First-principles data

We ran PBEsol on Si substituting for Al (site 1 of 2) in YNi2Al3 (P6/mmm) (1 in 18) and found that its DOS within ~0.4 eV of EF is 0.461 states/eV per atom.
When Ca substituting for In in rock-salt InP (Fm-3m) (1 in 16) is calculated with PBEsol, the DOS within ~0.4 eV of EF is 0.491 states/eV per atom.
We ran HISS on a neutral Sr-site vacancy in Al₁₂Sr (I4/mmm) (52-atom cell) and found that its DOS within ~0.4 eV of EF is 0.342 states/eV per atom.
When Hf substituting for Fe in Fe3Ge (Pm-3m) (1 in 24) is calculated with r2SCAN, the DOS within ~0.4 eV of EF is 0.454 states/eV per atom, the spin polarisation of the electronic states near the Fermi level is -11.59 %, the net spin magnetization integrated over the cell is 59.07 Bohr magnetons and the maximum atom-resolved spin moment is 2.807 Bohr magnetons.
When a neutral C-site vacancy in Hf₃C₂Sn MAX phase (36-atom cell) is calculated with PBEsol, the DOS within ~0.4 eV of EF is 0.328 states/eV per atom.
When a neutral Al-on-Fe antisite (next to 2 Al and 12 Fe) in AlFe₈ (I4/mmm) (27-atom cell) is calculated with r2SCAN, the DOS within ~0.4 eV of EF is 0.631 states/eV per atom, the spin polarisation of the electronic states near the Fermi level is -42.94 % and the maximum atom-resolved spin moment is 2.790 Bohr magnetons.
We ran OFR2 on a Bi dopant on a Si site in yttrium disilicide (P6/mmm) (1 in 16) and found that its DOS within ~0.4 eV of EF is 0.497 states/eV per atom.
We ran HSE06 on Al₃MoSc₂ (R3̄m) and found that its DOS within ~0.4 eV of EF is 0.516 states/eV per atom.
We ran OFR2 on a Ti dopant on a Hf site (site 2 of 3) in NbTa₂Hf₃C₆ (P3m1) (1 in 9) and found that its DOS within ~0.4 eV of EF is 0.255 states/eV per atom.
We ran optB88-vdW on AlCu₂Ag₂ (P3m1) and found that its DOS within ~0.4 eV of EF is 0.269 states/eV per atom.
We ran r2SCAN+rVV10 on a Co dopant on an Al site in fluorite-type platinum dialuminide (Fm3̄m) (1 in 16) and found that its DOS within ~0.4 eV of EF is 0.409 states/eV per atom, its spin polarisation of the electronic states near the Fermi level is -7.60 %, its net spin magnetization integrated over the cell is 1.851 Bohr magnetons and its maximum atom-resolved spin moment is 2.024 Bohr magnetons.
When a neutral Pt self-interstitial in Ga₃PtY₄ (P1) (32-atom cell) is calculated with HISS, the DOS within ~0.4 eV of EF is 0.521 states/eV per atom.
When a neutral Ta self-interstitial in MoTaHf₂Si₂ (Pmc2₁) (24-atom cell) is calculated with PBEsol, the DOS within ~0.4 eV of EF is 0.380 states/eV per atom.
When ZnCa₃ (Cmcm) is calculated with PBEsol, the DOS within ~0.4 eV of EF is 1.099 states/eV per atom.
When Zr substituting for La in MgLaCu2Al (I-4m2) (1 in 5) is calculated with PBEsol, the DOS within ~0.4 eV of EF is 0.718 states/eV per atom.
We ran MGGAC on Zr10CrSb4As (C2) and found that its DOS within ~0.4 eV of EF is 0.782 states/eV per atom.
We ran HSE06 on Ru₂Mn₄Nb₅Hf (I4mm) (close pair) and found that its DOS within ~0.4 eV of EF is 0.275 states/eV per atom.
We ran MN15-L on a neutral Al-on-Ti antisite in TiAl3N4 (I4/mmm) (40-atom cell) and found that its DOS within ~0.4 eV of EF is 0.203 states/eV per atom.
When a neutral Mg-on-Cu antisite (site 4 of 4) in Cu₈YMg₃ (Cm) (36-atom cell) is calculated with r2SCAN, the DOS within ~0.4 eV of EF is 0.439 states/eV per atom.
We ran r2SCAN on a neutral N self-interstitial in VTaN (P3m1) (27-atom cell) and found that its DOS within ~0.4 eV of EF is 0.554 states/eV per atom.
We ran r2SCAN+rVV10 on a Ni dopant on a Rh site (site 2 of 5) in Rh₁₄FeMo (P4/mmm) (1 in 28) and found that its DOS within ~0.4 eV of EF is 1.068 states/eV per atom, its spin polarisation of the electronic states near the Fermi level is -2.45 %, its net spin magnetization integrated over the cell is 8.699 Bohr magnetons and its maximum atom-resolved spin moment is 3.392 Bohr magnetons.
When Nb₃Si₂ (P4/mbm) is calculated with LDA, the DOS within ~0.4 eV of EF is 0.607 states/eV per atom.
We ran r2SCAN+rVV10 on Sn₄Ni₃Pt₂ (P3m1) and found that its DOS within ~0.4 eV of EF is 0.418 states/eV per atom.
We ran r2SCAN+SOC on a Hg dopant on an In site (site 3 of 5) in In₅N₃P₂ (Cm) (1 in 15) and found that its DOS within ~0.4 eV of EF is 0.119 states/eV per atom.